r²SCAN+rVV10 predicts that Na2Sr3PaS6 in C2/m has an electron DOS mass mde of 0.68 m_0, an effective density of states in the conduction band at room temperature of 1.4e+19 per cm³, an E(next same-spin CB) − E(lowest CB) of 0.20 eV, a ΔE from CBM to opposite-spin CBM of 0.14 eV, a DOS effective mass m*_DOS (holes) of 15 m_0 and a valence band effective density of states Nv at room temperature of 1.4e+21 per cm³.
DFT (r2SCAN) gives TlPu(AsO4)2 in C2/m an electron DOS mass mde of 22 m_0, an effective density of states in the conduction band at room temperature of 2.7e+21 per cm³, an E(next same-spin CB) − E(lowest CB) of 0.19 eV, a ΔE from CBM to opposite-spin CBM of 0.53 eV, a mh* of 3.5 m_0 and a DOS effective mass m*_DOS (holes) of 4.2 m_0.
r²SCAN+rVV10 gives C10H10N6O in C2/c an electron DOS mass mde of 6.6 m_0, an effective density of states in the conduction band at room temperature of 4.2e+20 per cm³, a gap to the next-higher conduction band of 0.24 eV, a mh* of 3.7 m_0, a DOS effective mass m*_DOS (holes) of 3.3 m_0 and a valence band effective density of states Nv at room temperature of 1.5e+20 per cm³.
DFT (r2SCAN) gives Li2B3O4F3 in P212121 an electron DOS mass mde of 0.73 m_0, an effective density of states in the conduction band at room temperature of 1.6e+19 per cm³, a gap to the next-higher conduction band of 0.45 eV, a mh* of 29 m_0, a DOS effective mass m*_DOS (holes) of 22 m_0 and a valence band effective density of states Nv at room temperature of 2.6e+21 per cm³.
r²SCAN+rVV10 gives CeSCl in Pbca an electron DOS mass mde of 22 m_0, an effective density of states in the conduction band at room temperature of 2.6e+21 per cm³, an E(next same-spin CB) − E(lowest CB) of 0.00 eV, a ΔE from CBM to opposite-spin CBM of 0.60 eV, a mh* of 8.2 m_0 and a DOS effective mass m*_DOS (holes) of 3.9 m_0.
r²SCAN+rVV10 gives C14H17N3 in P-1 an electron DOS mass mde of 7.3 m_0, an effective density of states in the conduction band at room temperature of 4.9e+20 per cm³, a gap to the next-higher conduction band of 0.06 eV, a mh* of 14 m_0, a DOS effective mass m*_DOS (holes) of 6.9 m_0 and a valence band effective density of states Nv at room temperature of 4.6e+20 per cm³.
r²SCAN+rVV10 gives C12H8Cl2N4Ni in P21/c an electron DOS mass mde of 4.6 m_0, an effective density of states in the conduction band at room temperature of 2.5e+20 per cm³, an E(next same-spin CB) − E(lowest CB) of 0.00 eV, a ΔE from CBM to opposite-spin CBM of 0.01 eV, a mh* of 12 m_0 and a DOS effective mass m*_DOS (holes) of 5.2 m_0.
r²SCAN+rVV10 predicts that C6H5Cl2N in P21/c has an electron DOS mass mde of 7.1 m_0, an effective density of states in the conduction band at room temperature of 4.7e+20 per cm³, a gap to the next-higher conduction band of 0.00 eV, a mh* of 18 m_0, a DOS effective mass m*_DOS (holes) of 13 m_0 and a valence band effective density of states Nv at room temperature of 1.2e+21 per cm³.
DFT (r2SCAN) predicts that Hg3S2F2 in I213 has an electron DOS mass mde of 0.34 m_0, an effective density of states in the conduction band at room temperature of 5.1e+18 per cm³, a gap to the next-higher conduction band of 1.24 eV, a mh* of 3.5 m_0, a DOS effective mass m*_DOS (holes) of 12 m_0 and a valence band effective density of states Nv at room temperature of 1e+21 per cm³.
DFT (r2SCAN) gives Li2BaCaAs2 in P-3m1 an electron DOS mass mde of 1.4 m_0, an effective density of states in the conduction band at room temperature of 4.2e+19 per cm³, a gap to the next-higher conduction band of 1.26 eV, a mh* of 0.30 m_0, a DOS effective mass m*_DOS (holes) of 0.36 m_0 and a valence band effective density of states Nv at room temperature of 5.4e+18 per cm³.
r²SCAN+rVV10 gives Cs2CeCl6 in P-3m1 an electron DOS mass mde of 39 m_0, an effective density of states in the conduction band at room temperature of 6.1e+21 per cm³, a gap to the next-higher conduction band of 0.17 eV, a mh* of 4.1 m_0, a DOS effective mass m*_DOS (holes) of 8.2 m_0 and a valence band effective density of states Nv at room temperature of 5.9e+20 per cm³.
r²SCAN+U+rVV10 gives C4H6MnO5 in Pna21 an electron DOS mass mde of 2.7 m_0, an effective density of states in the conduction band at room temperature of 1.1e+20 per cm³, an E(next same-spin CB) − E(lowest CB) of 0.11 eV, a mh* of 26 m_0, a DOS effective mass m*_DOS (holes) of 12 m_0 and a valence band effective density of states Nv at room temperature of 1.1e+21 per cm³.
r²SCAN+rVV10 gives C10H12CuN8S2 in P21/c an electron DOS mass mde of 20 m_0, an effective density of states in the conduction band at room temperature of 2.3e+21 per cm³, an E(next same-spin CB) − E(lowest CB) of 0.00 eV, a ΔE from CBM to opposite-spin CBM of 2.29 eV, a mh* of 9.8 m_0 and a DOS effective mass m*_DOS (holes) of 9.3 m_0.
DFT (r2SCAN) gives Tl2CaO4 in Cmcm an electron DOS mass mde of 0.21 m_0, an effective density of states in the conduction band at room temperature of 2.5e+18 per cm³, a gap to the next-higher conduction band of 2.04 eV, a mh* of 1.3 m_0, a DOS effective mass m*_DOS (holes) of 1.3 m_0 and a valence band effective density of states Nv at room temperature of 3.8e+19 per cm³.
r²SCAN+rVV10 gives DyOI in P4/nmm an electron DOS mass mde of 5.1 m_0, an effective density of states in the conduction band at room temperature of 2.9e+20 per cm³, a gap to the next-higher conduction band of 0.00 eV, a mh* of 0.69 m_0, a DOS effective mass m*_DOS (holes) of 3.5 m_0 and a valence band effective density of states Nv at room temperature of 1.7e+20 per cm³.
r²SCAN+U predicts that Mn2VO6 in P42/mnm has an electron DOS mass mde of 0.78 m_0, an effective density of states in the conduction band at room temperature of 1.7e+19 per cm³, an E(next same-spin CB) − E(lowest CB) of 0.17 eV, a ΔE from CBM to opposite-spin CBM of 1.25 eV, a mh* of 2.8 m_0 and a DOS effective mass m*_DOS (holes) of 10 m_0.
r²SCAN+U gives Li5Ni5Sn2O12 in C2 an electron DOS mass mde of 8.1 m_0, an effective density of states in the conduction band at room temperature of 5.7e+20 per cm³, an E(next same-spin CB) − E(lowest CB) of 1.87 eV, a mh* of 9.7 m_0, a DOS effective mass m*_DOS (holes) of 9.7 m_0 and a valence band effective density of states Nv at room temperature of 7.6e+20 per cm³.
DFT (r2SCAN) gives Sr2VN3 in Cmce an electron DOS mass mde of 1.1 m_0, an effective density of states in the conduction band at room temperature of 3e+19 per cm³, a gap to the next-higher conduction band of 0.13 eV, a mh* of 1.0 m_0, a DOS effective mass m*_DOS (holes) of 2.4 m_0 and a valence band effective density of states Nv at room temperature of 9.4e+19 per cm³.
r²SCAN+U gives AcNiTcO6 in P312 an electron DOS mass mde of 0.49 m_0, an effective density of states in the conduction band at room temperature of 8.5e+18 per cm³, an E(next same-spin CB) − E(lowest CB) of 0.53 eV, a ΔE from CBM to opposite-spin CBM of 0.14 eV, a mh* of 3.7 m_0 and a DOS effective mass m*_DOS (holes) of 3.4 m_0.
DFT (r2SCAN) predicts that Li4MnH6 in Im-3m has an electron DOS mass mde of 12 m_0, an effective density of states in the conduction band at room temperature of 1.1e+21 per cm³, an E(next same-spin CB) − E(lowest CB) of 0.60 eV, a mh* of 15 m_0, a DOS effective mass m*_DOS (holes) of 15 m_0 and a valence band effective density of states Nv at room temperature of 1.4e+21 per cm³.
r²SCAN+rVV10 predicts that BaTa2S6 in C2/m has an electron DOS mass mde of 2.6 m_0, an effective density of states in the conduction band at room temperature of 1e+20 per cm³, a gap to the next-higher conduction band of 0.49 eV, a mh* of 0.75 m_0, a DOS effective mass m*_DOS (holes) of 0.73 m_0 and a valence band effective density of states Nv at room temperature of 1.6e+19 per cm³.
r²SCAN+U predicts that SrLaFeRuO6 in Pc has an electron DOS mass mde of 6.3 m_0, an effective density of states in the conduction band at room temperature of 4e+20 per cm³, an E(next same-spin CB) − E(lowest CB) of 0.00 eV, a mh* of 3.3 m_0, a DOS effective mass m*_DOS (holes) of 6.9 m_0 and a valence band effective density of states Nv at room temperature of 4.5e+20 per cm³.
r²SCAN+rVV10 predicts that KLi2VS4 in Ama2 has an electron DOS mass mde of 4.8 m_0, an effective density of states in the conduction band at room temperature of 2.6e+20 per cm³, a gap to the next-higher conduction band of 0.00 eV, a mh* of 1.4 m_0, a DOS effective mass m*_DOS (holes) of 1.3 m_0 and a valence band effective density of states Nv at room temperature of 3.8e+19 per cm³.
DFT (r2SCAN) predicts that Ba2NdSbO6 in Fm-3m has an electron DOS mass mde of 0.39 m_0, an effective density of states in the conduction band at room temperature of 6.2e+18 per cm³, a gap to the next-higher conduction band of 0.19 eV, a mh* of 2.5 m_0, a DOS effective mass m*_DOS (holes) of 7.9 m_0 and a valence band effective density of states Nv at room temperature of 5.6e+20 per cm³.